DD-RSH-CAM gives Ti-site Ce (CeTi) in rutile titanium dioxide (space group P4₂/mnm) a nearest-neighbour Ce–O distance, charge state +2 of 2.06 Å, an off-center distance of the Ce dopant, charge state +2 of 0.57 Å, a nearest-neighbour Ce–O distance, charge state 0 of 2.14 Å and an off-center distance of the Ce dopant, charge state 0 of 0.16 Å. HSE06 gives Ce on Si's site in Si2ON2 (space group Cmc21) a nearest-neighbour Ce–O distance, charge state +1 of 1.98 Å, an off-center distance of the Ce dopant, charge state +1 of 1.05 Å, a nearest-neighbour Ce–O distance, charge state 0 of 2.02 Å, an off-center distance of the Ce dopant, charge state 0 of 0.65 Å, a nearest-neighbour Ce–O distance, charge state -1 of 2.13 Å and an off-center distance of the Ce dopant, charge state -1 of 0.83 Å.